Simulation summary

r²SCAN predicts that AlV on amorphous ZrO2 (remark: a learned potential made the glass) has a workfunction of the detached gate metal of 4.12 eV and an unrelaxed W_sep of 2.27 J/m².
r²SCAN gives a Ru electrode on a-HfSiO4 (remark: a learned potential made the glass) a workfunction of the detached gate metal of 4.51 eV and an unrelaxed W_sep of 1.02 J/m².
r²SCAN predicts that AgIn on amorphous Al2O3 (remark: a learned potential made the glass) has a workfunction of the detached gate metal of 4.01 eV and an unrelaxed W_sep of 0.450 J/m².